Calculated properties

* I41/amd TiO2(112) on Fd-3m MgSc2S4(100), fit 2: r2SCAN+rVV10 work of separation 1.27 J/m², shortest distance across 2.00 Å, interface dipole -0.783 eV
* strontium oxide (100)/cesium lead fluoride (100) interface: r2SCAN+rVV10 work of separation 0.406 J/m², shortest distance across 2.53 Å, interface dipole 0.837 eV
* indium niobate (110)/CuBS$_2$(101) interface, coincidence cell 2: r2SCAN+rVV10 work of separation 0.903 J/m², shortest distance across 1.38 Å, interface dipole -1.21 eV
* tetragonal germanium dioxide (110)/gallium arsenide (110) interface: r2SCAN+rVV10 work of separation 0.666 J/m², shortest distance across 1.90 Å, interface dipole 1.90 eV
* molybdenum(110)/hafnium silicate (110) interface: r2SCAN+rVV10 (remark: this method failed a lab check: work of separation) work of separation 1.68 J/m²
* magnesium oxide (100)/gadolinium oxide (110) interface: r2SCAN+rVV10 work of separation 1.03 J/m², shortest distance across 2.11 Å, interface dipole 0.352 eV
* strontium fluoride (111)/gallium arsenide (111)A interface, coincidence cell 3: r2SCAN+rVV10 work of separation 0.624 J/m², shortest distance across 2.18 Å, interface dipole -1.18 eV
* magnesium antimonide (10-11)/lead bromide (001) interface: r2SCAN+rVV10 work of separation 0.450 J/m², shortest distance across 2.55 Å, interface dipole 0.0642 eV
* cesium oxide (0001)/bismuth sulfide (100) interface: r2SCAN+rVV10 work of separation 0.350 J/m², shortest distance across 3.48 Å, interface dipole -2.37 eV
* tungsten trioxide (001)/thallium fluoride (100) interface: r2SCAN+rVV10 work of separation 0.245 J/m², shortest distance across 2.88 Å, interface dipole 0.606 eV
* Fm-3m KCl(100) on F-43m ScNiBi(100): r2SCAN+rVV10 work of separation 0.601 J/m², shortest distance across 2.57 Å, interface dipole -2.47 eV
* rhombohedral alumina(0001)/magnesium stannide (111) interface: r2SCAN+rVV10 work of separation 2.12 J/m², shortest distance across 2.22 Å, interface dipole -0.668 eV
* sodium chloride (110)/KPrO$_2$(10-14) interface: r2SCAN+rVV10 work of separation 0.408 J/m², shortest distance across 2.41 Å, interface dipole 1.18 eV
* lithium fluoride (100)/lithium orthotantalate (001) interface: r2SCAN+rVV10 work of separation 0.386 J/m², shortest distance across 2.08 Å, interface dipole -0.640 eV
* R-3 BiI3(0001) on R-3m Ca2AsI(0001): r2SCAN+rVV10 work of separation 0.128 J/m², shortest distance across 4.02 Å, interface dipole 0.0585 eV
* Pnma Co2Si(100) on P42/mnm SnO2(100), fit 2: r2SCAN+rVV10 (remark: this method failed a lab check: work of separation) work of separation 2.39 J/m²